DFT results

Within rev-vdW-DF2, CH3C(CH2)NCCH3 on the (101) face of Al/Cu-terminated θ-CuAl2 (remark: this method missed its lab check) is found to have a formation energy (gas-phase references: CH4, NH3, H2) of 4.87 eV.
Brittle cleavage parallel to the (0001) crystallographic plane of Ir-Al compound IrAl3 [P6_3/mmc] (Na3As structure type, stepped cleavage, lateral supercell 8.53 by 8.53 Å with 60° between its edges) was studied in r²SCAN+rVV10 on r²SCAN geometries (remark: not checked against measurements; r2SCAN probably overstates the clean faces' magnetism; may depend on the slab's thickness), where its Griffith work of fracture after relaxation (both fracture surfaces together, lowest-energy structure identified by r2SCAN) equals 3.11 J m-2.
An O atom (bonded to 4 In at 2.16 to 2.28 Å) in a-In-Ga-O (cation ratio In:Ga = 3:1) (pristine, quenched model 8) was studied in HSE06 on r²SCAN geometries (remark: such values missed their lab check; a learned potential made the glass), where its nuclear quadrupole coupling constant C_Q of ¹⁷O equals 3.69 MHz.
Within detailed balance with unit sticking on r²SCAN+rVV10//rev-vdW-DF2, CH3Cl adsorbed on Rh(100) (remark: the same calculation in rev-vdW-DF2 missed its lab check on binding energies) is found to have a log₁₀ of the desorption rate coefficient in s⁻¹ at 200 °C of 7.0, a log₁₀ of the desorption rate coefficient in s⁻¹ at 300 °C of 8.3 and a log₁₀ of the desorption rate coefficient in s⁻¹ at 400 °C of 9.2.
The etch step (*O)(*Si)(*SiH)SiH + HCl(g) → (*O)(*SiH)SiHCl + *SiH (HCl breaking the Si-Si back bond; O inserted in one of its back bonds) on Si(100)-(2×1), with one H on each dimer atom (1.18 nm² cell) was studied in r²SCAN+rVV10 (remark: this method missed its lab check on barriers), where its Ea (from the adsorbed state) equals 1.59 eV.
An Os-for-Ti substitution in titanium monosilicide (TiSi) [Pnma] (element-rich limits at μi = μi(pure element) or where a vacancy formation energy reaches zero, other compounds neglected) was studied in RPBE on r²SCAN geometries (remark: not checked against measurements), where its Os impurity formation energy in the Ti-rich limit, referenced to bulk Os equals 2.04 eV and its Os impurity formation energy in the Si-rich limit, referenced to bulk Os equals 0.56 eV.
polar orthorhombic (Pca21) HfO2 with Ce on 12.5% of the cation sites (clamped to the polar phase's (111) plane at +2% biaxial strain, in its own lowest orientation, one quasi-random Hf28Ce4O64 cell) was studied in PBEsol (remark: not checked against measurements), where its min(apc, bpc, cpc) equals 5.116 angstrom, its pseudocubic lattice parameter bpc, with apc ≤ bpc ≤ cpc equals 5.136 angstrom and its longest pseudocubic lattice constant equals 5.310 angstrom.
B on Si's site near the interface of SiO2 on Si(001) (model 2) (0.6 Å from interface 1 on the amorphous SiO2 side) was studied in r²SCAN (remark: one site in one model; the same calculation in HSE06 missed its lab check), where its ε(+1/0) − E_VBM, Si equals 0.01 eV and its ε(0/-1) − E_VBM, Si equals 0.70 eV.
A Ga-for-Sn substitution next to a Zn-for-Sn substitution in cassiterite (tin(IV) oxide) (charge -2, spin 1/2, about Cs symmetry, nucleus: Sn with 6 O at 2.01 to 2.09 Å, 4.74 Å from the atom with the most spin) was studied in PBEsol on HSE06 geometries (remark: the isotropic part lacks core polarization), where its a_iso(¹¹⁹Sn) equals 34.8 MHz and its ¹¹⁹Sn dipolar hyperfine coupling T (A∥ = a_iso + 2T) equals 0.46 MHz.
Within HSE06 ΔSCF on r²SCAN geometries, Ga on Hf's site next to Ta on Hf's site in HfZrO4 [Pc] (polar orthorhombic phase, Hf and Zr in alternate (001) planes, charge 0, atom: Ga with 6 O at 1.94 to 2.26 Å, part of the defect) (remark: such values missed their lab check, which had only other elements) is found to have a Ga 2p core-level binding energy shift relative to substitutional Ga on the Hf site in charge state -1 of 0.07 eV.
the aqueous [WO2F(OH)2(H2O)]⁻/[WOF(OH)4]²⁻ couple was studied in r²SCAN-D4/SMD//B3LYP-D4 with no outer waters and a literature proton hydration energy (remark: the same calculation in ωB97M-V/SMD missed its lab check; the method's mean absolute error on like measurements is 0.26 V), where its standard electrode potential relative to the standard hydrogen electrode (SHE) equals -1.66 V.
NH3 adsorbed on Mo(110) with an I precoverage of 6.2 nm⁻² (periodic surface cell of 1.12 square nanometres) was studied in r²SCAN+rVV10//rev-vdW-DF2 (remark: the same calculation in rev-vdW-DF2 missed its lab check on clean surfaces), where its surface binding energy of the adsorbate, Eb (negative if bound) equals -0.96 eV and its shift in adsorption energy vs. the clean surface (positive if weaker) equals 0.26 eV.
Within r²SCAN+rVV10, the band of the bend of OH bonded to two Hf (the lower in wavenumber of 2 such; one mode per cell) at the reacting site before the step O-H* + InMe3 → O-InMe2* + CH4 on hydroxylated m-HfO2(-111) (2.3 terminal OH and 2.3 μ-OH per nm²) (slab model with a cell area of 1.3 nm²) (remark: not checked against measurements) is found to have an IR intensity per cell from the dynamic dipole normal to the surface of 35 km/mol.
Within ωB97M-V/C-PCM//B3LYP-D4, rupture of the Si-O bond between SiF3 and OAl(OH)3 in the monoanionic Al silicate cluster by H3PO4 in water (extra explicit waters: 3, etchant: 1 M, mechanism: associative) (remark: this method missed its lab check; in ωB97M-V/SMD it lies below a neighboring minimum, so is no barrier from that side; includes the metal's uptake of water; the metal may hold too few waters; forms with a further bridge, which can be much lower, were left out) is found to have a Gibbs free energy change from the isolated reactants to the second transition state (hydrogen transfer) at 25 °C of 3.0 kJ/mol.
interstitial Ir in amorphous Sc2O3 (q = +2, ensemble mean over amorphous models, lowest-energy site in each) was studied in r²SCAN (remark: this method missed its lab check; a learned potential made the glass), where its NN distance around Ir equals 1.96 angstrom.
Within ωB97M-V/SMD//B3LYP-D4, TS1 of aqueous Ga-P oxidation by H2O2 in the GaP cluster model GaCl2(H2O)-PH2 (3 further explicit waters, etchant at 1 mol/L, multistep oxidation; at this point: H transfer) is found to have a Wiberg bond order between the central Ga and the leaving P of 0.80, an IAO partial charge of the central Ga of 0.85 e and an IAO charge q(P) of the leaving atom of 0.07 e.
a Ga dangling bond with two As and one O back-bond near the Al2O3/Ga-terminated GaAs(001) interface (0.8 Å into the GaAs from interface 1, the upper cation-terminated (001) face of GaAs against Al2O3, total charge 0, reaction: among the atoms of Ga• + HF, a step that breaks As-Ga, Al-O and F-H and forms Al-F) was studied in HISS (remark: one path at one site in one model; an end point may not be fully relaxed; not checked against measurements), where its initial-state energy relative to the isolated neutral dangling bond and gas-phase HF equals 0.07 eV and its FS energy referenced to the separated reactants, neutral dangling bond and gas-phase HF equals -1.03 eV.
A La-for-Al substitution next to an O self-interstitial in sapphire (aluminum(III) oxide) (charge +2, spin 1, about C1 symmetry, nucleus: O with 3 Al at 1.88 to 2.01 Å and 1 O at 2.10 Å, with the most spin) was studied in HSE06, where its ¹⁷O A-tensor eigenvalue of smallest magnitude equals 16.8 MHz, its ¹⁷O principal hyperfine coupling constant (middle by magnitude) equals 17.0 MHz, its oxygen-17 hyperfine interaction tensor eigenvalue farthest from zero equals -123 MHz and its core-polarization contribution to the ¹⁷O isotropic hyperfine coupling constant equals 39.3 MHz.
A Zr-for-Al substitution next to a H interstitial in wurtzite aluminium nitride [P6_3mc] (charge 0, atom: Zr with 1 H at 1.86 Å and 5 N at 2.05 to 2.92 Å, part of the defect) was studied in HSE06 ΔSCF on r²SCAN geometries (remark: such values missed their lab check, which had only other elements), where its Zr 3d core-level binding energy shift relative to substitutional Zr on the Al site in charge state +1 equals -0.89 eV.
An O atom (bonded to 1 Ga and 2 Zn; 3.08 Å from the defect) at interstitial H (charge +1; as a hydroxyl; nearest metals Zn at 2.4 Å, Zn at 2.5 Å, Zn at 2.5 Å, Zn at 2.7 Å and In at 3.2 Å) in amorphous phase of In-Ga-Zn-O with 1:1:4 cation stoichiometry was studied in LAK on r²SCAN geometries (remark: such values missed their lab check; a learned potential made the glass), where its nuclear quadrupole coupling constant C_Q of ¹⁷O equals 3.83 MHz.
Within PBEsol on r²SCAN+rVV10 geometries, a shorted capacitor of tetragonal (P4mm) PbZr0.5Ti0.5O3 (001) between Ru(0001) electrodes (11 cation planes thick, ending in (Zr,Ti)O2, ordered alloy, hcp Ru strained to fit the film, abrupt single-domain model) (remark: the same calculation in HSE06 missed its lab check) is found to have a Schottky barrier for electrons ΦBn (P away from the contact) of 0.72 eV, an electron barrier height for polarization directed toward the interface of 0.48 eV, a depth of the valence-band maximum below the electrode Fermi level (P away from the interface) of 1.69 eV and a hole barrier height for polarization directed toward the interface of 1.93 eV.
The reaction H2Se(g) → SeH* + H* (dissociative adsorption; SeH goes to the Ga atom and H to the As atom) at two bonded surface atoms (bare Ga and bare As) on GaAs(110) clean surface (1.35 nm² simulation cell) was studied in ωB97M-V//r²SCAN+rVV10 (remark: not checked against measurements), where its reactant adsorption energy (negative if bound) equals -0.73 eV and its reaction energy from separated reactants to product equals -1.11 eV.
Within PBE0-D3(BJ)/SMD//B3LYP-D4, the aqueous cleavage of the In-P bond of In(OH)2(H2O)-PH2 (a cluster model of InP) by HF (6 further explicit waters, etchant at 1 mol/L, a path on which the metal first binds the new group) (remark: this method missed its lab check; no saddle was found, so a constrained structure stands in for it; includes the metal's uptake of water; the metal may hold too few waters) is found to have a free energy of the third transition state (In-P bond breaking) with respect to the isolated reactants at 25 °C of 9.6 kJ/mol.
Zn,Mo co-doped antipolar orthorhombic Pbca ZrO2 with 6.25% Zn and 6.25% Mo on the cation sites (0 GPa, Zr28Zn2Mo2O64 quasirandom supercell, single configuration) was studied in LDA (remark: not checked against measurements), where its E − E_Pca2_1 equals -4.8 meV per formula unit.
the reaction of the F⁻ anion with SiF3–OSi(OH)3 (model compound for SiO2) that cleaves the Si–O linkage in water (1 extra explicit H2O, 1 M etchant, associative mechanism) was studied in PBE0-D3(BJ)/SMD//B3LYP-D4 (remark: this method missed its lab check; the change with temperature is unreliable; with so few waters the barrier may be far off), where its log10 k (Eyring, per bond, k in s⁻¹, 80 °C, 1 M etchant) equals 2.0.
2H-WSe2 (P63/mmc) doped on the W site to Ti/(Ti + W) = 12.5% (2.0×10²¹ cm⁻³) (non-SOC calculation, bulk layered phase, ordered array of charge-neutral dopants, undoped lattice constants from r2SCAN+rVV10) was studied in r²SCAN on r²SCAN+rVV10 geometries (remark: not checked against measurements; its carriers are neither clearly free nor bound), where its energy shift on doping of the lowest component of the split conduction band minimum equals 0.080 eV, its spectral weight of the lowest level of the split conduction band edge equals 65 %, its shift of the second-lowest split CBM level upon doping equals 0.278 eV and its spectral weight of the first excited sublevel of the split conduction band minimum (CBM) equals 23 %.
the aqueous [TiF2(OH)3(H2O)]⁻/[TiF2(OH)3(H2O)]²⁻ couple was studied in r²SCAN-D4/SMD//B3LYP-D4 with 12 explicit outer waters (remark: the method's mean absolute error on like measurements is 0.30 V), where its standard electrode potential relative to the standard hydrogen electrode (SHE) equals -1.39 V.
Li on Ge's site in alpha-quartz GeO2 [P3121] was studied in r²SCAN with HSE06 band edges (remark: not converged with the cell's size; the host's gap may be too narrow; the carriers probably lie mostly on the host's atoms), where its trap level Et − Ev (3+/2+) equals 1.71 eV and its trap depth Ec − Et (3+/2+) equals 3.77 eV.
Within r²SCAN, a Ga atom (bonded to 5 O at 1.83 to 2.18 Å) in amorphous In-Ga oxide (In:Ga = 1:5) (defect-free, quenched sample 3) (remark: such values missed their lab check; a learned potential made the glass) is found to have a NQCC C_Q for Ga-71 of -19.9 MHz and a quadrupolar asymmetry parameter ηQ of 0.42.
a shorted metal-ferroelectric-metal structure of Pca2_1 Hf0.5Zr0.5O2(001) with Ti-terminated TiN(111) as top and bottom electrodes (8 cation planes thick, ordered alloy, rock-salt TiN strained to fit the film, abrupt single-domain model, polarization counted from cubic fluorite, with Ta in place of all the outermost cations and 1/2 O added for each outermost cation at its top interface, polarized toward the top interface) was studied in r²SCAN+rVV10 (remark: not checked against measurements), where its polarisation along the film normal at mid-thickness as a proportion of its bulk value equals 103 %.
Within transition-state theory on r²SCAN+rVV10, a single Co adatom on Ta(110) with Pd in a quarter of its top layer (remark: not checked against measurements; a lower route may have been missed; functionals disagree on its spin; the added element's arrangement is assumed; the prefactor is assumed, and may be tenfold off) is found to have a single-path rate of place exchange between adatom and surface atom at 25 °C of 0.00010 s⁻¹, a single-path rate of place exchange between adatom and surface atom at 100 °C of 0.21 s⁻¹, a single-path rate of place exchange between adatom and surface atom at 250 °C of 1300 s⁻¹ and a single-path rate of place exchange between adatom and surface atom at 400 °C of 170000 s⁻¹.
Al on Si's site at the Si core of the Frank partial of vacancy type in SiC [P63mc] (4H polytype, Burgers vector 1/4[0001], line along ⟨11-20⟩, fault plane (0001), lowest core structure found, one defect per 12.3 Å of line) was studied in HSE06 on r²SCAN geometries (remark: the same calculation in r2SCAN missed its lab check in Si; the clean core has a lower form, which was corrected for), where its Eb to the dislocation (Eb > 0 attractive), EF at midgap, q_core = 0, q_bulk = -1 equals 0.79 eV and its binding energy to the dislocation in charge state -1 (positive = attractive) equals 0.68 eV.